Simulation summary

rev-vdW-DF2 predicts that the band of the symmetric Si-Cl stretch of Cl bonded to Si (mixed with the motion of the slab's own bonds; skeletal bend at Si bonded to three Cl and O; one mode per cell) at the reacting site after the step O-H* + Si(nPr)Cl3 → O-SiCl3* + C3H8 on α-cristobalite SiO2(101) with 4.9 single silanols per nm² (1.6 nm² cell) (remark: the product may have lower forms) has an average length of the stretching bonds of 2.039 Å.
DFT (r2SCAN) gives an O atom (bonded to 4 Zn; 3.37 Å from the defect) at interstitial H (charge -1; as H on metal; nearest metals Zn at 1.6 Å, Zn at 1.9 Å, Zn at 2.6 Å, Zn at 2.8 Å and Zn at 2.9 Å) in amorphous InGaZnO_x (In/Ga/Zn molar ratio 1/1/4) (remark: not checked against measurements; a learned potential made the glass; usually not the lowest form at this charge; includes a lasting rearrangement of the glass; without the cell's charged background, about 0.2 eV higher per unit of positive charge; with the core hole its sign may differ) an initial-state O 1s core-level shift (CLS) from the mean O binding energy in the defect-free film of 0.24 eV and an O 1s binding energy shift without final-state effects, relative to the same atom in the absence of the defect of 0.32 eV.
r²SCAN on r²SCAN+rVV10 geometries predicts that an N atom (bonded to 2 C and Hf; N-C 1.45 Å, N-Hf 2.05 Å; one of 2 alike) of intact adsorbed Hf(NMe2)4 on 1 ML H(fcc)/Ru(0001) (coverage 0.99 per nm²) (remark: partly dissociated, with a bond stretched by over 18%; a bond of the surface opens) has a ground-state partial charge on N from Bader analysis of -1.27 e.
ωB97M-V//ωB97X-D3(BJ) gives gaseous Mo(CO)5(CNMe) (name: pentacarbonyl(methyl isocyanide)molybdenum) an E(cation, optimized) − E(cation, neutral geometry) of -0.32 eV.
r²SCAN+rVV10 predicts that HfCl4 adsorbed on a full inhibitor layer of 3-hexyne (bound by hexyne → C6H9* + ½ H2; 3.4 per nm²) on bare (110) face of tungsten (1.48 nm² cell) (remark: not checked against measurements) has an adsorption energy for molecular (undissociated) adsorption, negative if favourable of -0.48 eV.
DFT-PBEsol gives AlN (wurtzite), Mg content 4.17% and Ti content 4.17% of cation sites (stress-free, one quasi-random Al44Mg2Ti2N48 cell) (remark: not checked against measurements) a lattice parameter a of 3.133 Å and a unit-cell dimension along the c axis of 4.989 Å.
r²SCAN-D4//ωB97X-D3(BJ) predicts that the gas-phase dissociation Al(CH2Ph)Cl2 → Al(CH2Ph)Cl + Cl (remark: not checked against measurements) has an energy required to break the bond at T = 0 K of 4.98 eV.
LC-ωPBE-D3(BJ)/SMD//B3LYP-D4 gives the aqueous cleavage of the Si-Si bond of SiH(OSiH3)(SiH3)-SiH3 (a cluster model of silicon's native oxide) by F⁻ (3 further explicit waters, etchant at 1 mol/L, associative path) (remark: this method missed its lab check; no saddle was found, so a constrained structure stands in for it) an activation free energy from the separated reactants to the first transition state (Si–F bond formation) at 25 °C of 51.4 kJ/mol, a free energy of the Si–Si cleavage transition state TS2 at 25 °C relative to the reactants at infinite separation of 84.5 kJ/mol and a TS3 free energy referenced to the free reactants (Si-O bond making, 25 °C) of 87.9 kJ/mol.
ωB97X-D3(BJ) predicts that gaseous Co(SiCl3)(CO)2 (name: dicarbonyl(trichlorosilyl)cobalt) (remark: a ground state's spin is unsure) has a charge on the Co atom from Hirshfeld population analysis (HPA) of 0.07 e, a Hirshfeld charge on the trichlorosilyl ligand of -0.22 e, a lowest carbonyl ligand Hirshfeld charge q(CO) of 0.07 e, a most positive Hirshfeld charge on a single CO ligand of 0.08 e, a Hirshfeld atomic spin population of cobalt of 1.87 and a Hirshfeld spin population on the trichlorosilyl ligand of 0.11.
DFT (r2SCAN) predicts that a Zn atom (neighbours O at 1.88, 1.92, 1.96 and 2.37 Å; nearest metal Ga at 2.90 Å) in amorphous InGaZnO4 of low density (5.24 g/cm³) (defect-free, quenched sample 7) (remark: not checked against measurements; a learned potential made the glass) has an initial-state Zn 1s core-level shift (CLS) from the mean Zn binding energy in the defect-free film of 0.65 eV.
LAK ΔSCF on r²SCAN geometries gives an In atom (with a share of the trapped electrons; neighbours O at 2.12, 2.12, 2.17 and 2.21 Å; nearest metal Ga at 2.83 Å; 1.94 Å from the defect) at an O vacancy (charge 0; the missing O was bonded to 1 In, 2 Ga and 1 Zn; nearest metals Ga at 1.5 Å, In at 1.9 Å, Zn at 2.0 Å, Ga at 2.4 Å and In at 3.2 Å) in amorphous InGaZnO_x (In/Ga/Zn molar ratio 2/1/3) (remark: not checked against measurements; a learned potential made the glass) an EB(In 3d) − ⟨EB(In 3d, defect-free film)⟩ of -0.39 eV.
PBE0-D3(BJ)//ωB97X-D3(BJ) predicts that the reactant complex of the gas-phase protolysis RhCl(CO)2 + CH3CH(CH3)OH → Rh(CH3CH(CH3)O)(CO)2 + HCl (singlet) (remark: not checked against measurements) has a relative enthalpy at 298 K (vs. separated reactants) of -120.6 kJ/mol.
HSE06 on r²SCAN geometries gives an O atom (bonded to 2 Ga and 1 Zn; to 3 Ga without the defect; 2.83 Å from the defect) at an O vacancy holding one H (charge +1; as H on metal; the missing O was bonded to 2 Ga and 2 Zn; nearest metals Ga at 1.7 Å, Zn at 2.5 Å, Zn at 2.7 Å, Zn at 3.4 Å and Ga at 3.6 Å) in amorphous Ga-Zn oxide (Ga:Zn = 1:2) (remark: such values missed their lab check; a learned potential made the glass; includes a lasting rearrangement of the glass) a nuclear quadrupole coupling constant C_Q of ¹⁷O of 5.33 MHz.
DFT (r2SCAN) gives S_Si at the (112)[1-10] symmetric tilt grain boundary in C11b MoSi2 (substituting for Si 1.1 Å from the boundary plane, one solute atom per 0.82 nm²) (remark: not checked against measurements) a segregation energy relative to a substitutional site in bulk MoSi2 (negative = favorable segregation) of -1.11 eV.
RPBE on r²SCAN+rVV10 geometries predicts that a shorted capacitor of polar (Pca21) Hf0.5Zr0.5O2 (111) between Ru(0001) electrodes (6 cation planes thick, ordered alloy, hcp Ru strained to fit the film, abrupt single-domain model, polarization counted from cubic fluorite, with 1/4 O removed for each outermost cation at its top interface, polarized away from the top interface) (remark: the same calculation in HSE06 missed its lab check) has a conduction-band offset from the electrode Fermi level (P away from the interface) of 1.48 eV, a conduction-band offset from the electrode Fermi level (P toward the interface) of 1.82 eV, a p-type SBH (polarization away from the interface) of 2.65 eV and a Φp (P pointing toward the interface) of 2.31 eV.
hybrid DFT (HSE06) predicts that Sn on B's site beside Cl on N's site in free-standing monolayer h-BN (remark: such values missed their lab check) has a charge-state transition level (+/0) referenced to the VBM of 1.25 eV, an ε(+1/0) vs. vacuum of -5.32 eV, a charge-state transition level (0/-) referenced to the VBM of 3.57 eV and an ε(0/-1) vs. vacuum of -2.99 eV.
RPBE ΔSCF on r²SCAN+rVV10 geometries predicts that a Cl atom (bonded to Zr, and to Ti of the surface; one of 4 alike) of intact adsorbed ZrCl4 on clean TiN(100) (coverage 0.86 per nm²) (remark: its lab check passed, but had no case like this) has a Cl 2p3/2 binding energy (referenced to the Fermi level, calibrated to one measured line) of 199.39 eV.
binary-encounter-Bethe (BEB) theory on Hartree-Fock orbitals with an ωB97M-V threshold predicts that gaseous EtCpH (name: 1-ethylcyclopentadiene) (remark: not checked against measurements) has an incident electron energy at maximum ionization cross section of 74 eV.
rev-vdW-DF2 predicts that the formation of adsorbed 1,5-cyclooctadiene and H* from cyclo[CH2CH2CH2CHCH2CH2CHCH]* on Ir(211) (cod: 1,5-cyclooctadiene) has a carbon-hydrogen distance in the activated complex (bond being broken) of 1.44 Å, an imaginary frequency of the transition state (magnitude, rigid slab) of 573 cm⁻¹, a net adsorbate charge at the transition state from Bader analysis of 0.05 e and a ZPE(TS) − ZPE(reactant state) of -0.07 eV.
DFT (r2SCAN) gives the Σ5 (001) twist grain boundary in fluorite NiSi2 (remark: a lower structure may exist) a shortest nickel-nickel distance of 2.60 Å, a minimum Ni-Si distance of 2.24 Å and a shortest silicon-silicon distance of 2.45 Å.
ωB97M-V//ωB97X-D3(BJ) predicts that FeH2(CO)2⁻(g) → FeH2(CO)⁻(g) + CO(g) (remark: not checked against measurements; unsure, as CCSD(T) disagrees; spin-contaminated) has an E_diss at 0 K of 0.99 eV.
DFT-PBEsol gives orthorhombic Pca2₁ ZrO2 ((111) film at 0% biaxial strain, single domain, axis 1 the long one and 3 along the polarization as counted from fluorite) (remark: not checked against measurements) a C11 of 368 GPa, a C22 of 376 GPa, a C33 of 364 GPa, a C23 of 125 GPa, a C13 of 113 GPa and a C12 of 147 GPa.
B2GP-PLYP-D3(BJ)//ωB97X-D3(BJ) gives gaseous SOF2 (name: thionyl fluoride) (remark: not checked against measurements) a first vertical ionization energy of 12.74 eV, an adiabatic ionization energy (AIE) of 12.22 eV and a first VDE of the corresponding monoanion of 3.49 eV.
DFT (r2SCAN) gives Ru_Ta at the (0001) stacking fault in TaSi2 (tantalum disilicide) (P6_222) (with a shift of 1/6[2-1-10]) (remark: not checked against measurements) an E_seg at the site nearest the fault plane, negative for binding of 0.251 eV, a ΔE_seg (most favorable site near the fault, negative = segregation favored) of -0.222 eV and a change in fault energy per 1% of sites, estimated for a dilute random solid solution of -2.0 mJ/m².
RPBE//rev-vdW-DF2 gives the dissociation of Al(N(CH3)2)2(acac)* into Al(N(CH3)2)(acac)* and N(CH3)2* on Al/Co-terminated CoAl(110) (acac: acetylacetonate) (remark: this method puts whole depositions too far uphill) a reaction energy for separately adsorbed reactants and products of -0.93 eV.
HSE06+D3(BJ)//r²SCAN+rVV10 predicts that a 4-atom In cluster on the bare MgO(100) surface (unreacted with the surface) (remark: the same calculation in r2SCAN+rVV10 missed its lab check) has an energy of the heaped or upright form less the flat-lying form of 1.14 eV.
ωB97X-D3(BJ) gives gaseous Rh(CNMe) (name: (methyl isocyanide)rhodium) a zero-point energy EZP of 1.281 eV, a harmonic frequency of the softest vibrational mode of 104 cm⁻¹ and a highest harmonic frequency of 3148 cm⁻¹.
RPBE-D3(0) on r²SCAN+rVV10 geometries gives one H2O molecule on free-standing graphene with a divacancy whose 4 rim atoms are replaced by O (remark: r2SCAN+rVV10 missed its lab check on the few such cases measured; partly strain, at r2SCAN+rVV10's lattice constant) a potential energy at the permeation saddle point relative to infinite gas–sheet separation of 4.15 eV and a ΔE‡ for passage through the sheet from the physisorption well of 4.37 eV.
r²SCAN-D4//ωB97X-D3(BJ) gives gaseous NiBr2⁺ (doublet, rearranged, cation of: nickel dibromide) (remark: a ground state's spin is unsure; an electronic state is unsure) an E_elec(S = 3/2) − E_elec(S = 1/2) of -0.31 eV.
optB88-vdW//rev-vdW-DF2 gives atomic Si adlayer on Al-terminated θ-CuAl2(001) (1.46 nm² cell) (remark: not checked against measurements) an E_form per adsorbate (mean, 0.7 nm⁻², reference states SiH4(g), H2(g)) of -0.36 eV, an E_form per adsorbate (mean, 2.7 nm⁻², reference states SiH4(g), H2(g)) of -0.26 eV, an E_form per adsorbate (mean, 5.5 nm⁻², reference states SiH4(g), H2(g)) of -0.10 eV, an E_form per adsorbate (mean, 8.2 nm⁻², reference states SiH4(g), H2(g)) of 0.04 eV, an E_form per adsorbate (mean, 13.7 nm⁻², reference states SiH4(g), H2(g)) of 0.13 eV and an E_form per adsorbate (mean, 19.2 nm⁻², reference states SiH4(g), H2(g)) of 0.30 eV.
r²SCAN-D4//ωB97X-D3(BJ) predicts that the gas-phase electron-impact dissociative ionization NbOCl2 + e⁻ → Cl⁺ + NbOCl + 2e⁻ (remark: not checked against measurements) has a thermochemical threshold Eth(0 K) of 17.93 eV.
r²SCAN ΔSCF on r²SCAN+rVV10 geometries gives a Hf atom (in C8H13HfO; bonded to O and 6 C, and to 2 O of the surface) of the adsorbed product of the step O-H* + Hf(MeCp)2Me(OMe) → O-Hf(MeCp)Me(OMe)* + MeCpH on OH-terminated m-HfO2(-111) (terminal OH: 2.3 nm⁻², bridging OH: 2.3 nm⁻²) (coverage 0.76 per nm²) (remark: not checked against measurements; the product may have lower forms; less sure for a transition metal in a compound) a core-level Hf 4f7/2 binding-energy shift (relative to Hf bonded to O and 11 C in gaseous Hf(MeCp)2Me(OMe)) of 0.18 eV, an initial-state part of the Hf 4f7/2 shift (relative to Hf bonded to O and 11 C in gaseous Hf(MeCp)2Me(OMe)) of 0.99 eV and a final-state (screening) part of the Hf 4f7/2 shift (relative to Hf bonded to O and 11 C in gaseous Hf(MeCp)2Me(OMe)) of -0.81 eV.